Calculated properties

rigid-ion Morse (force field) run on Ba4SiGeO8 [Pmn21] (remark: doubtful: the cell and its end members may not have kept one structure) finished: energy of mixing from Ba2SiO4 and Ba2GeO4 in the Pnma structure = 2.631 meV/atom